First-principles data

According to r2SCAN+rVV10, one Hf atom on free-standing monolayer 1H-MoS2 with two neighbouring empty S columns (remark: not checked against measurements; a trap on the path costs more to leave; leaving the opening costs more) has a barrier to cross the sheet from its landing position of 2.24 eV.
According to HSE06-D3//r2SCAN+rVV10, HfF4 on a-SiO2 with 2.1 Me3SiO and 2.1 OH per nm² (molecular adsorption, coverage 0.69 nm⁻²) (remark: not checked against measurements; distant slab atoms move, so it may depend on the cell's size; one small patch, and a learned potential made the glass; the surface is metastable, as it has a lower form) has an adsorption energy E_ads (negative = exothermic) of -1.38 eV.
At the r2SCAN meta-GGA level, an O atom (bonded to 1 In, 1 Ga and 1 Zn; 2.78 Å from the defect) at interstitial H (charge -1; as H on metal; nearest metals Ga at 1.7 Å, Ga at 1.8 Å, Ga at 2.5 Å, In at 2.8 Å and Ga at 3.2 Å) in a-InGaZnO4 (cooling rate 270 K/ps) (remark: such values missed their lab check; a learned potential made the glass; usually not the lowest form at this charge; includes a lasting rearrangement of the glass) shows a ¹⁷O NMR quadrupolar coupling parameter C_Q of 4.05 MHz and an EFG asymmetry parameter η of 0.17.
According to ωB97M-V//ωB97X-D3(BJ), the gas-phase ion-pair formation e⁻ + Ru(EtCp)Et(CO)2 → RuEt(CO)2⁺ + EtCp⁻ + e⁻ (remark: not checked against measurements) has a thermochemical threshold E_th(0 K) of 9.07 eV.
According to r2SCAN+rVV10, the 180° polarization domain wall on (31-40) in wurtzite-structure AlN (IDB*-type boundary kinked every 3½ cells, advancing by displacement of its kinks, biaxially strained by +4% in the plane normal to the polar axis) (remark: not checked against measurements; small changes of the gap are unreliable) has a theoretical energy band gap (of a single domain, on the supercell's k-mesh) of 4.06 eV, a theoretical energy band gap (with the walls, on the supercell's k-mesh) of 3.96 eV, a ΔE_v (relative to single domain) of 0.07 eV and a CBO relative to a single domain of -0.03 eV.
According to ωB97X-D3(BJ), an intermediate in the gas-phase exchange of ligands between WF6 and AlCl3 to give WClF5 and AlCl2F (spin singlet, original and newly formed bonds coexisting) has a ΔS with respect to the free reactants at 298 K and 1 bar of -154.2 J/(mol K) and a total Hirshfeld charge of the reactant 1 fragment of 0.04 e.
At the ωB97M(2)//PBE0-D3(BJ) level, the gas-phase reaction InMe(NH2)2 → InMe(NH2) + NH2 (remark: not checked against measurements) shows a bond strength as the dissociation enthalpy at T = 298 K of 315.0 kJ mol⁻¹.
According to HSE06 hybrid DFT, Cl on the F site in rhombohedral AlF3 has a lower limit of the stable charge states of 0.00 e.
According to r2SCAN+rVV10//rev-vdW-DF2, adsorbed cyclo-C(CH2CH3)(O)CHCCHCH on the (211) surface of rhodium (remark: the same calculation in rev-vdW-DF2 missed its lab check; the slab's lower magnetic state isn't used) has a formation energy relative to CH4(g), H2O(g) and H2(g) of 6.80 eV.
According to ωB97X-D3(BJ), the saddle point for the gas-phase ZrF4 + N2H4 → Zr(NH2NH)F3 + HF protonolysis reaction (singlet reaction channel) has an incipient H–F bond distance of 0.97 Å and a BO_Mayer(H–F) of the forming bond of 0.85.
At the PBEsol ΔSCF on r2SCAN+rVV10 geometries level, a C atom (in C5H9N2, which has no bond to the surface; bonded to H, C and N; one of 2 alike) of reacted 1,3-dimethylimidazol-2-ylidene (turned into C5H9N2 (with H from the slab, with no bond to the surface)) on (0001) face of SiC (4H polytype) bearing one OH per uppermost Si atom (coverage 1.02 × 10¹⁴ cm⁻²) (remark: not checked against measurements; an idealized termination; other products may be lower) shows a core-level C 1s binding-energy shift (relative to C bonded to H, C and N in gaseous IMe) of 1.46 eV.
According to rev-vdW-DF2//r2SCAN+rVV10, the reaction [C3H9OSi]* + Hf(NMe2)4 → NMe2* + [C3H9OSi]Hf(NMe2)3* (Hf(NMe2)4 = tetrakis(dimethylamido)hafnium) at a full inhibitor layer of methoxytrimethylsilane (bound by SiMe3(OMe) → SiC4H11O* + ½ H2; 2.5 per nm²) on bare ruthenium(0001) (supercell area of 1.57 nm²) (remark: not checked against measurements) has a reaction energy from the separated reactants to the adsorbed products of 0.49 eV.
At the r2SCAN+rVV10 level, one cadmium atom on a free-standing, defect-free graphene sheet (remark: not checked against measurements) shows a barrier to cross the sheet from its landing position of 12.85 eV.
At the rev-vdW-DF2 with HSE06 band edges level, Zn on Mo's site in 2H-MoS2 (P63/mmc) (with the pure elements as reservoirs) (remark: not checked against measurements) shows a formation energy ΔE_f with the Fermi level at the center of the bandgap of 4.83 eV and a most stable charge state with the Fermi level at midgap of -1 e.
According to HSE06+D3(BJ)//r2SCAN+rVV10, a supported Ir cluster (6 atoms) on clean TiO2(110) in the rutile structure (most stable cluster geometry obtained, surface reaction not included) (remark: the same calculation in r2SCAN+rVV10 missed its lab check; the program warned about an electronic state; depends on the slab's thickness) has an energy gain per atom on clustering of isolated adatoms (positive if clustering is favourable) of 2.15 eV, a binding energy per atom relative to free atoms (positive = bound) of 4.57 eV and a dissociation energy into adsorbed 4-atom and 2-atom clusters of 2.39 eV.
According to B2GP-PLYP-D3(BJ)//ωB97X-D3(BJ), the gas-phase dissociative electron attachment e⁻ + 1,4-C6H4(NH2)2 → C6H6N (SMILES Nc1cc[c]cc1) + NH2⁻ (parent molecule: 1,4-diaminobenzene) (remark: not checked against measurements) has a thermochemical threshold E_th(0 K) of 3.75 eV.
At the r2SCAN+rVV10 level, the reaction Zr-O + H2O → Zr-OH + H-O of one molecule with one Zr-O bond in amorphous Zr2Al2O7 (at one 2.18 Å bond picked for a low transition state, with the attacked Zr bonded to 6 O, and the leaving O to 3 Zr at angles of 104° and 133° to the bond, before the molecule comes) (remark: a learned potential made the glass) shows an attacked-Zr Bader charge of 2.66 e and a net atomic charge of the leaving O from Bader analysis of -1.34 e.
At the r2SCAN+rVV10 level, one HCl molecule in amorphous sp²-bonded BN (at one cell's lowest site, centred 2.8 Å from the nearest atom of the undisturbed glass, closest contact H to N 2.34 Å, at rest) (remark: the glass is a bond-switching model; for the intact gas, which may also react with the glass) shows a net Bader charge on the molecule of -0.02 e, a molecular bond length of 1.298 Å, a maximum displacement magnitude among the glass matrix atoms of 0.24 Å and an energy cost of deforming the glass of 0.11 eV.
According to HSE06 hybrid DFT, P on O's site in alpha-Al2O3 (R-3c) (net spin 0 μB at charge +3 and 1 μB at charge +2, in a metastable form at charge +3) (remark: it has rearranged away from the named sites; one charge is never the lowest (negative U)) has a (3+/2+) charge transition level above the VBM of 3.20 eV and a (3+/2+) charge transition level below the CBM of 4.92 eV.
At the r2SCAN+rVV10 level, Ce-substituted Hf0.5Zr0.5O2 (monoclinic, P21/c) with a Ce cation fraction of 6.25% (in-plane cell vectors of the polar phase's (111) plane scaled by +2% biaxial strain, own orientation of lowest energy, one special quasi-random Hf15Zr15Ce2O64 cell) shows a mass density of 8.155 g/cm3 and an effective polar vibrational mode frequency of 330 1/cm.
At the B2GP-PLYP-D3(BJ)//ωB97X-D3(BJ) level, the gas-phase electron-impact dissociative ionization e + SbCl2 → SbCl⁺ + Cl + 2e (remark: not checked against measurements) shows a thermochemical threshold E_th(0 K) of 11.51 eV.
According to r2SCAN+rVV10, a freestanding (110)-oriented ZrO2 thin film 8 cation layers thick, cut from the ferroelectric orthorhombic Pca2_1 phase (polar axis along c, in-plane lattice parameters relaxed, areas refer to the as-cut cell, clean surfaces) (remark: not checked against measurements) has a ratio of mid-film to bulk polar displacement along the bulk polar direction of 94 %, an absolute in-plane polar displacement of the cations with respect to the anions at mid-film of 0.273 Å and a magnitude of the relative cation–anion displacement along the surface normal in the middle of the slab of 0.000 Å.
At the RPBE//r2SCAN+rVV10 level, 1,3-diisopropylimidazol-2-ylidene adsorbed on pristine TiN(100) (supercell area of 1.16 nm²) (remark: not checked against measurements; crowded by its periodic images) shows a molecular adsorption energy (negative if bound) of 0.11 eV.
According to harmonic transition-state theory on RPBE//rev-vdW-DF2, the reaction SiH3CH3* → CH3* + SiH3* on Si-terminated tetragonal MoSi2(112) (remark: the surface itself rearranges) has a log10 of the site-normalized backward rate constant in s⁻¹ at unit coverages, 300 °C of -10.5 and a log₁₀ of the surface reaction probability per collision from the gas phase at 300 °C of -17.8.
At the DFT (PBEsol) level, the band of the Mo-Cl stretch of Cl bonded to Mo (one mode per cell) at the reacting site after the step MoO2Cl2 → MoO2Cl* + Cl* on bare monoclinic HfO2 (-111) slab (simulation cell of 1.3 nm²) (remark: not checked against measurements; the product may have lower forms; rough, from few k-points) shows an in-plane IR intensity per cell (x + y) of 4.4 km/mol.
At the PBEsol on rescaled r2SCAN geometries level, a freestanding 0.45 nm thick membrane with (110) surface orientation, made of cubic Mo (Im-3m, no. 229) (2 monolayers, 300 K, transport along [1-1-1]) (remark: not checked against measurements) shows a ballistic conductance per unit width at E − E_F = -0.2 eV of 10.1 G₀/nm, a ballistic conductance per unit width at E − E_F = -0.1 eV of 10.5 G₀/nm, a ballistic conductance per unit width at E − E_F = +0.1 eV of 10.8 G₀/nm and a ballistic conductance per unit width at E − E_F = +0.2 eV of 11.1 G₀/nm.
At the HSE06 hybrid DFT level, C on O's site next to interstitial H in beta-Ga2O3 (C2/m) (in its lowest form at each charge) (remark: not checked against measurements) shows a min eig(P_ij), elastic dipole tensor, q = +3, E_F − E_VBM = 0 (positive for expansion) of -0.1 eV, a second-largest principal value of the elastic dipole tensor P_ij at q = +3 with the Fermi level at the valence band edge (positive sign for expansion) of 13.8 eV and a highest principal component of the elastic dipole tensor, P_max (charge state +3, Fermi level at the valence band maximum, positive for expansion of the host) of 21.3 eV.
At the HISS level, interstitial H near the interface of SiO2 on Si0.75Ge0.25(001) strained to Si (3.9 Å into the Si0.75Ge0.25 from interface 2, bonded to 2 Si at charge +1, bonded to 1 Si at charge -1) (remark: one site in one model; the same calculation in HSE06 missed its lab check) shows a trap energy E_T − E_V for the +1/-1 transition, with respect to the Si0.75Ge0.25 valence band of 0.74 eV.
At the DD-PBE0 level, N on O's site in amorphous In-Ga-Zn oxide (In:Ga:Zn = 4:1:1) (at an O site originally bonded to In at 2.05 Å, In at 2.18 Å, In at 2.26 Å, In at 2.46 Å, Fermi level at the conduction band minimum, against ½N2 and ½O2) (remark: a learned potential made the glass; not checked against measurements, and a related check on crystals missed; one site in one model) shows a formation energy in charge state +1 of 5.53 eV and a formation energy in charge state -1 of 4.15 eV.
At the transition-state theory on ωB97M(2)//ωB97M-V level, the gas-phase reaction Ti(nBu)(NMe2)3 → TiH(NMe2)3 + C4H8 (C4H8: 1-butene) (remark: not checked against measurements) shows a decadic logarithm of k∞ in s⁻¹ at a temperature of 200 °C of -4.2, a decadic logarithm of k∞ in s⁻¹ at a temperature of 300 °C of -1.2 and a decadic logarithm of k∞ in s⁻¹ at a temperature of 400 °C of 0.9.
According to r2SCAN+rVV10, antipolar orthorhombic (Pbca) ZrO2 with Ti on 6.25% of the cation sites (clamped to the polar phase's (001) plane at +1% biaxial strain, in its own lowest orientation, one quasi-random Zr30Ti2O64 cell) (remark: not checked against measurements) has a theoretical energy band gap (counting any defect levels) of 3.39 eV.
At the CCSD(T)//PBE0-D3(BJ) level, the gas-phase reaction GeCl3(Me-amd) → GeCl3 + Me-amd (Me-amd: N,N'-dimethylacetamidinato) (remark: not checked against measurements; the program warned about an electronic state) shows a bond strength as the dissociation enthalpy at T = 298 K of 349.7 kJ mol⁻¹.